Within DD-PBE0 on HSE06 geometries, Pd on Si's site in 4H-SiC (P63mc) (4H polytype, charge -2, spin 1, on the hexagonal site of Si, about C3v symmetry, nucleus: Pd with 4 C at 2.09 to 2.14 Å, part of the defect and with the most spin) (remark: transition-metal guests' couplings missed their lab check; the ground state is unsure; the orbital term is left out, and may be large) is found to have an anisotropic hyperfine parameter b for ¹⁰⁵Pd (A∥ = a + 2b) of 15.6 MHz.